DFT results

r²SCAN+rVV10 run on hydroxylated m-ZrO₂ (001) surface, bridging OH density 7.5 nm⁻², following replacement of 7.5 OH nm⁻² by F, 1.07 nm² slab cell finished: energy of the highest occupied electronic state in the slab's upper half, with the vacuum level at zero = -8.00 eV, lowest empty level of the top half of the slab, measured from vacuum = -3.56 eV
r²SCAN+rVV10 run on HBr/hexagonal La₂O₃(0001) at 3.3 HBr nm⁻², from the clean surface, 1.20 nm² slab cell (remark: a rebuilt layer, which a real surface needn't reach) finished: energy of the highest occupied electronic state in the slab's upper half, with the vacuum level at zero = -6.39 eV, lowest empty level of the top half of the slab, measured from vacuum = -2.35 eV
r²SCAN+rVV10 run on HBr-modified α-Al₂O₃(11̄02) (8.2 molecules/nm² adsorbed on the bare surface), 1.22 nm² slab cell (remark: a rebuilt layer, which a real surface needn't reach) finished: energy of the highest occupied electronic state in the slab's upper half, with the vacuum level at zero = -7.51 eV, lowest empty level of the top half of the slab, measured from vacuum = -3.63 eV
r²SCAN+rVV10 run on a rearranged form of bare β-Si3N4(0001), after adsorbing 9.3 H per nm², 1.50 nm² cell (remark: a rebuilt layer, which a real surface needn't reach) finished: energy of the highest occupied electronic state in the slab's upper half, with the vacuum level at zero = -5.37 eV, lowest empty level of the top half of the slab, measured from vacuum = -2.07 eV
HSE06//r²SCAN+rVV10 run on 4H-SiC(0001̄) with one H on each top C atom, after adsorbing 2.0 HF per nm², 0.98 nm² slab cell (remark: a rebuilt layer, which a real surface needn't reach; on the hexagonally stacked one of this polytype's two terraces; r2SCAN+rVV10 missed its lab check on level shifts) finished: energy of the highest occupied electronic state in the slab's upper half, with the vacuum level at zero = -5.51 eV, lowest empty level of the top half of the slab, measured from vacuum = -2.01 eV
HSE06//r²SCAN+rVV10 run on α-quartz SiO₂(0001) with 9.7 F per nm², after replacing 1.4 O per nm² by 2 F each, 1.44 nm² slab cell finished: energy of the highest occupied electronic state in the slab's upper half, with the vacuum level at zero = -10.53 eV, lowest empty level of the top half of the slab, measured from vacuum = -1.88 eV
HSE06//r²SCAN+rVV10 run on AlN(0001), with OH on three in four of the top Al atoms and H2O on the rest, after adsorbing 6.0 HCl per nm², 1.00 nm² cell (remark: a rebuilt layer, which a real surface needn't reach; the polar slab has an unscreened field; the starting surface has a lower form) finished: energy of the highest occupied electronic state in the slab's upper half, with the vacuum level at zero = -7.78 eV
HSE06//r²SCAN+rVV10 run on m-HfO₂(1̄11), initially bare, θ(HF) = 5.3 nm⁻², 1.31 nm² slab cell (remark: a rebuilt layer, which a real surface needn't reach) finished: energy of the highest occupied electronic state in the slab's upper half, with the vacuum level at zero = -8.10 eV, lowest empty level of the top half of the slab, measured from vacuum = -2.15 eV